Computed values

* reduced-density amorphous InGaZnO4 (ρ = 4.75 g cm⁻³), In atom (bonded to 5 O at 2.07 to 2.23 Å), quenched structure 2, no defects: r2SCAN with semicore states (remark: such values missed their lab check, which had only other elements; a learned potential made the glass; the sign means little, as η is near 1) quadrupole coupling constant C_Q of ¹¹⁵In 227 MHz